Compound  Space group  System  Functional  Result
rhombohedral Rh₂AgSn₄  R3̄m  Pt_Rh, 1 out of 8  r2SCAN+rVV10  average DOS within approximately ±0.4 eV of the Fermi level 0.386 states/eV per atom
trigonal Nb₂W₂Mo₃C₇  P3m1  Ag_Mo (site 2 of 3), 11.1% Ag substitution  r2SCAN+SOC  average DOS within approximately ±0.4 eV of the Fermi level 0.357 states/eV per atom
YRhBC  P4/nmm  -  DFT-PBEsol  average DOS within approximately ±0.4 eV of the Fermi level 0.456 states/eV per atom
cubic MgY₃C  Pm3̄m  neutral V_Mg, simulation box of 40 atoms  r2SCAN+SOC  average DOS within approximately ±0.4 eV of the Fermi level 0.833 states/eV per atom
Hf3Co4Ge2Si2  Immm  neutral Ge-on-Co antisite, 33-atom cell  DFT-HSE06  average DOS within approximately ±0.4 eV of the Fermi level 0.297 states/eV per atom
monoclinic Y₃Mn₂Ge₇  P2/m  -  DFT (LDA)  average DOS within approximately ±0.4 eV of the Fermi level 0.580 states/eV per atom
orthorhombic La₃ZnO₆  Cmc2₁  Ga_Zn, 1 out of 4  DFT-PBEsol  average DOS within approximately ±0.4 eV of the Fermi level 0.797 states/eV per atom
cubic Pa₃As₄  I4̄3d  Sn_As, 1 out of 16  HISS  average DOS within approximately ±0.4 eV of the Fermi level 0.832 states/eV per atom
tetragonal BaAu₂Ga₂  P4/nmm  neutral V_Ba, simulation box of 40 atoms  OFR2  average DOS within approximately ±0.4 eV of the Fermi level 0.529 states/eV per atom
monoclinic Nb₂W₆Mo₃  C2/m  -  vdW-DF3-opt1  average DOS within approximately ±0.4 eV of the Fermi level 0.512 states/eV per atom
trigonal Hf₂VC₃  P3̄m1  B_C (next to 3 Hf and 3 V), 1 out of 12  DFT-PBEsol  average DOS within approximately ±0.4 eV of the Fermi level 0.334 states/eV per atom
orthorhombic NaPd₃Si₂  Imm2  neutral V_Si (site 2 of 2), simulation box of 36 atoms  DFT-r2SCAN  average DOS within approximately ±0.4 eV of the Fermi level 0.270 states/eV per atom
Ba2Pd3As3  Immm  -  DFT-PBEsol  average DOS within approximately ±0.4 eV of the Fermi level 0.378 states/eV per atom
orthorhombic Fe₇Co  Pmmm  neutral V_Fe (site 4 of 5), simulation box of 32 atoms  vdW-DF2  average DOS within approximately ±0.4 eV of the Fermi level 1.008 states/eV per atom; spin polarisation of the electronic states near the Fermi level 7.25 %; cell spin magnetic moment 68.81 Bohr magnetons; largest atomic spin magnetic moment 2.502 Bohr magnetons
tetragonal Y₂Pd₅Si₂  P4/mmm  neutral Arᵢ, simulation box of 36 atoms  OFR2  average DOS within approximately ±0.4 eV of the Fermi level 0.336 states/eV per atom
cubic TiIrAl₃  Pm3̄m  -  DFT-r2SCAN  average DOS within approximately ±0.4 eV of the Fermi level 0.598 states/eV per atom; spin polarisation of the electronic states near the Fermi level 50.60 %; largest atomic spin magnetic moment 0.950 Bohr magnetons